First-principles data

a-InGaZnO (In:Ga:Zn = 2:2:1), O atom (bonded to 3 Ga; 3.28 Å from the defect) at interstitial H (charge +1; as a hydroxyl; nearest metals Ga at 2.2 Å, Ga at 2.5 Å, Ga at 2.7 Å, In at 2.8 Å and Ga at 3.3 Å) by LAK on r2SCAN geometries (remark: such values missed their lab check; a learned potential made the glass) → C_Q(¹⁷O) 4.14 MHz
InGaZnO4 (amorphous, low density, 5.24 g/cm³), O atom (bonded to 2 In and 1 Ga at 1.82 to 2.19 Å), melt-quench model no. 6, without defects by LAK on r2SCAN geometries (remark: such values missed their lab check; a learned potential made the glass) → C_Q(¹⁷O) 3.21 MHz
a-InGaZnO (In:Ga:Zn = 1:3:2), O atom (bonded to 2 Ga and 1 Zn at 1.80 to 1.92 Å), melt-quench model no. 2, without defects by HSE06 on r2SCAN geometries (remark: such values missed their lab check; a learned potential made the glass) → C_Q(¹⁷O) 5.55 MHz
a-In-Ga-O (cation ratio In:Ga = 1:5), O atom (bonded to 2 In and 1 Ga at 1.81 to 2.14 Å), melt-quench model no. 2, without defects by r²SCAN (remark: such values missed their lab check; a learned potential made the glass) → C_Q(¹⁷O) 5.04 MHz, EFG asymmetry parameter η 0.74
amorphous In-Ga-Zn oxide (In:Ga:Zn = 1:1:4), O atom (bonded to 1 Ga and 3 Zn at 1.87 to 2.01 Å), defect-free, quenched sample 1 by LAK on r2SCAN geometries (remark: such values missed their lab check; a learned potential made the glass) → C_Q(¹⁷O) 2.34 MHz
amorphous Ga-Zn oxide (Ga:Zn = 1:1), O atom (bonded to 3 Ga and 1 Zn; to 2 Ga and 1 Zn without the defect; 3.50 Å from the defect) at an O vacancy holding two H (charge 0; as two H on metals; the missing O was bonded to 2 Ga and 2 Zn; nearest metals Ga at 1.9 Å, Zn at 2.3 Å, Zn at 2.7 Å, Zn at 3.0 Å and Ga at 3.0 Å) by LAK on r2SCAN geometries (remark: such values missed their lab check; a learned potential made the glass) → C_Q(¹⁷O) -3.98 MHz
a-InGaZnO (In:Ga:Zn = 1:1:2), O atom (bonded to 1 Ga and 2 Zn; 3.69 Å from the defect) at interstitial H (charge +1; as a hydroxyl; nearest metals Ga at 2.5 Å, Zn at 2.6 Å, Zn at 2.6 Å, Ga at 2.7 Å and In at 2.7 Å) by HSE06 on r2SCAN geometries (remark: such values missed their lab check; a learned potential made the glass; the sign means little, as η is near 1) → C_Q(¹⁷O) -4.44 MHz
a-InGaZnO (In:Ga:Zn = 2:1:1), O atom (of a hydroxyl; neighbours In at 2.20 Å (which has 5 O), Zn at 2.27 Å (4 O), In at 2.49 Å (6 O); H at 0.977 Å; 0.98 Å from the defect) at interstitial H (charge +1; as a hydroxyl; nearest metals Zn at 2.6 Å, In at 2.6 Å, In at 2.6 Å, Zn at 3.0 Å and Ga at 3.0 Å) by LAK on r2SCAN geometries (remark: such values missed their lab check; a learned potential made the glass; the sign means little, as η is near 1) → C_Q(¹⁷O) -5.82 MHz, EFG asymmetry parameter η 0.99
a-InGaZnO (In:Ga:Zn = 4:1:1), O atom (of a hydroxyl; neighbours Zn at 1.92 Å (which has 5 O), In at 2.26 Å (5 O); H at 0.974 Å; 0.97 Å from the defect) at interstitial H (charge -1; as a hydroxyl; nearest metals Zn at 2.5 Å, In at 2.8 Å, In at 2.8 Å, Ga at 3.0 Å and Ga at 3.1 Å) by r²SCAN (remark: such values missed their lab check; a learned potential made the glass; it may ionize in a larger cell; metals trap two of the electrons, and in HSE06 such forms are almost never as stable as charge +1) → C_Q(¹⁷O) -5.95 MHz, EFG asymmetry parameter η 0.53
a-InGaZnO (In:Ga:Zn = 3:2:1), O atom (bonded to 2 In and 1 Ga; 1.89 Å from the defect) at interstitial H (charge +1; as a hydroxyl; nearest metals Ga at 2.4 Å, In at 2.6 Å, Zn at 2.6 Å, Ga at 2.8 Å and In at 3.1 Å) by r²SCAN (remark: such values missed their lab check; a learned potential made the glass) → C_Q(¹⁷O) 4.02 MHz, EFG asymmetry parameter η 0.67
a-In-Ga-O (cation ratio In:Ga = 1:1), O atom (bonded to 2 In and 1 Ga; 3.00 Å from the defect) at interstitial H (charge -1; as H on metal; nearest metals Ga at 1.7 Å, In at 2.0 Å, Ga at 2.7 Å, In at 3.3 Å and In at 3.3 Å) by LAK on r2SCAN geometries (remark: such values missed their lab check; a learned potential made the glass; usually not the lowest form at this charge) → C_Q(¹⁷O) 3.04 MHz
a-Ga2O3, O atom (bonded to 3 Ga; 3.94 Å from the defect) at interstitial H (charge +1; as a hydroxyl; nearest metals Ga at 2.5 Å, Ga at 2.6 Å, Ga at 2.9 Å, Ga at 3.0 Å and Ga at 3.3 Å) by LAK on r2SCAN geometries (remark: such values missed their lab check; a learned potential made the glass) → C_Q(¹⁷O) 5.11 MHz
a-InGaZnO (In:Ga:Zn = 2:1:2), O atom (bonded to 3 In and 1 Zn at 1.99 to 2.25 Å), melt-quench model no. 1, without defects by r2SCAN with semicore states (remark: such values missed their lab check; a learned potential made the glass) → C_Q(¹⁷O) 1.86 MHz
a-In-Zn-O (cation ratio In:Zn = 1:1), O atom (bonded to 2 In and 2 Zn at 1.93 to 2.24 Å), melt-quench model no. 4, without defects by LAK on r2SCAN geometries (remark: such values missed their lab check; a learned potential made the glass) → C_Q(¹⁷O) -1.61 MHz
a-InGaZnO (In:Ga:Zn = 1:3:6), O atom (bonded to 1 In, 1 Ga and 1 Zn; 3.13 Å from the defect) at an O vacancy holding one H (charge -1; as H on metal; the missing O was bonded to 1 In, 1 Ga and 1 Zn; nearest metals Ga at 2.1 Å, Zn at 2.3 Å, Zn at 3.1 Å, In at 3.4 Å and Zn at 3.5 Å) by LAK on r2SCAN geometries (remark: such values missed their lab check; a learned potential made the glass; it may ionize in a larger cell; metals trap two of the electrons, and in HSE06 such forms are almost never as stable as charge +1) → C_Q(¹⁷O) 3.65 MHz
amorphous In-Ga-Zn oxide (In:Ga:Zn = 2:3:1), O atom (bonded to 2 Ga and 1 Zn at 1.81 to 1.95 Å), defect-free, quenched sample 2 by r²SCAN (remark: such values missed their lab check; a learned potential made the glass) → C_Q(¹⁷O) 4.20 MHz, EFG asymmetry parameter η 0.45
a-In-Zn-O (cation ratio In:Zn = 1:5), O atom (bonded to 2 In and 3 Zn; 3.76 Å from the defect) at interstitial H (charge +1; as a hydroxyl; nearest metals Zn at 2.4 Å, Zn at 2.5 Å, Zn at 2.5 Å, Zn at 2.6 Å and Zn at 2.7 Å) by r²SCAN (remark: such values missed their lab check; a learned potential made the glass; includes a lasting rearrangement of the glass) → C_Q(¹⁷O) -1.51 MHz, EFG asymmetry parameter η 0.77
amorphous In-Ga oxide (In:Ga = 3:1), O atom (bonded to 3 In and 1 Ga; 3.40 Å from the defect) at an O vacancy (charge +2; the missing O was bonded to 1 In and 2 Ga; nearest metals Ga at 2.1 Å, In at 2.3 Å, Ga at 2.8 Å, In at 3.4 Å and Ga at 3.4 Å) by LAK on r2SCAN geometries (remark: such values missed their lab check; a learned potential made the glass; includes a lasting rearrangement of the glass) → C_Q(¹⁷O) -2.81 MHz
a-InGaZnO (In:Ga:Zn = 10:1:1), O atom (bonded to 3 In at 2.09 to 2.18 Å), melt-quench model no. 2, without defects by r2SCAN with semicore states (remark: such values missed their lab check; a learned potential made the glass) → C_Q(¹⁷O) 5.14 MHz
a-In-Zn-O (cation ratio In:Zn = 1:3), O atom (bonded to 1 In and 3 Zn; 3.68 Å from the defect) at interstitial H (charge -1; as H on metal; nearest metals Zn at 1.7 Å, Zn at 1.7 Å, Zn at 2.6 Å, In at 3.0 Å and Zn at 3.1 Å) by LAK on r2SCAN geometries (remark: such values missed their lab check; a learned potential made the glass; usually not the lowest form at this charge; includes a lasting rearrangement of the glass) → C_Q(¹⁷O) 2.57 MHz
a-InGaZnO (In:Ga:Zn = 2:1:3), O atom (bonded to 3 In and 1 Zn; 2.56 Å from the defect) at interstitial H (charge +1; as a hydroxyl; nearest metals Ga at 2.4 Å, In at 2.6 Å, In at 2.7 Å, In at 2.8 Å and In at 3.1 Å) by r²SCAN (remark: such values missed their lab check; a learned potential made the glass) → C_Q(¹⁷O) -2.16 MHz, EFG asymmetry parameter η 0.56
amorphous In-Ga-Zn oxide (In:Ga:Zn = 3:1:2), O atom (bonded to 2 In and 2 Zn; 3.01 Å from the defect) at an O vacancy holding one H (charge -1; as H on metal; the missing O was bonded to 2 In, 1 Ga and 1 Zn; nearest metals Ga at 1.9 Å, Zn at 1.9 Å, In at 2.1 Å, In at 2.3 Å and In at 3.7 Å) by LAK on r2SCAN geometries (remark: such values missed their lab check; a learned potential made the glass; metals trap two of the electrons, and in HSE06 such forms are almost never as stable as charge +1) → C_Q(¹⁷O) 2.12 MHz
a-Ga-Zn-O (cation ratio Ga:Zn = 1:5), O atom (bonded to 1 Ga and 3 Zn; 2.94 Å from the defect) at interstitial H (charge +1; as a hydroxyl; nearest metals Ga at 2.3 Å, Zn at 2.6 Å, Ga at 2.7 Å, Zn at 2.9 Å and Zn at 3.1 Å) by HSE06 on r2SCAN geometries (remark: such values missed their lab check; a learned potential made the glass) → C_Q(¹⁷O) -3.61 MHz
a-InGaZnO (In:Ga:Zn = 1:2:1), O atom (neighbours Ga at 1.83 Å (which has 5 O), Ga at 1.88 Å (4 O), In at 2.14 Å (6 O); 2.69 Å from the defect) at interstitial H (charge -1; as H on metal; nearest metals Zn at 1.7 Å, Ga at 1.9 Å, Zn at 2.6 Å, Ga at 2.9 Å and In at 3.0 Å) by HSE06 on r2SCAN geometries (remark: such values missed their lab check; a learned potential made the glass; usually not the lowest form at this charge; includes a lasting rearrangement of the glass) → C_Q(¹⁷O) 3.71 MHz, EFG asymmetry parameter η 0.83